Calculated properties

magnesium in the core of the Σ = 19 (116)[1-10] symmetric tilt CSL boundary in bcc molybdenum, 1.63 solute atoms/nm² by PBEsol (remark: the same calculation in r2SCAN missed its lab check) => segregation energy from its most stable site in bulk Mo (negative if bound) (most stable site) -0.96 eV